HSE06 hybrid DFT predicts that CrIrCl₆ [C2, no. 5] has a computed band gap of the monolayer of 3.12 eV.
HSE06 hybrid DFT predicts that Cu2HfS3 [P21/m] has a computed band gap of the monolayer of 1.51 eV.
r2SCAN+rVV10 predicts that Li₂HfI₆ [R3̄, no. 148] has a computed band gap of the monolayer of 2.56 eV, a computed smallest direct gap of the isolated layer of 2.66 eV and a computed monolayer bandgap with SOC of 2.17 eV.
HSE06 hybrid DFT gives ScHBrCl [P6₃mc, no. 186] a computed band gap of the monolayer of 4.29 eV.
HSE06 hybrid DFT predicts that NbO₂Cl [Pnma, no. 62] has a computed band gap of the monolayer of 3.72 eV.
r2SCAN+rVV10 predicts that CdAt [P3̄m1, no. 164] has a computed band gap of the monolayer of 2.13 eV, a computed smallest direct gap of the isolated layer of 2.36 eV and a computed monolayer bandgap with SOC of 1.72 eV.
HSE06 hybrid DFT gives C₁₀H₁₀CaO₈S₂ [P1̄, no. 2] a computed band gap of the monolayer of 3.80 eV.
HSE06 hybrid DFT gives KC₆HO₄Cl₂·2H₂O [P2₁/c, no. 14] a computed band gap of the monolayer of 2.33 eV.
HSE06 hybrid DFT predicts that ScPSe2S2 [P-1] has a computed band gap of the monolayer of 2.44 eV.
r2SCAN+rVV10 predicts that BiTeSe [C2/m, no. 12] has a computed band gap of the monolayer of 1.04 eV, a computed smallest direct gap of the isolated layer of 1.10 eV and a computed monolayer bandgap with SOC of 0.63 eV.
r2SCAN+rVV10 predicts that LiGa(NH₂)₄ [P2₁/c, no. 14] has a computed band gap of the monolayer of 3.79 eV.
HSE06 hybrid DFT predicts that Mn₂SnS₆ [C2/m, no. 12] has a computed band gap of the monolayer of 1.31 eV.
HSE06 hybrid DFT predicts that RuTe₂ [C2/m, no. 12] has a computed band gap of the monolayer of 1.25 eV.
HSE06 hybrid DFT gives CaSnCl4 [C2/m] a computed band gap of the monolayer of 4.00 eV.
HSE06 hybrid DFT gives CdC10N2H8Br2 [Cmmm] a computed band gap of the monolayer of 2.35 eV.
HSE06 hybrid DFT gives Si₂Se [Cmcm, no. 63] a computed band gap of the monolayer of 0.71 eV.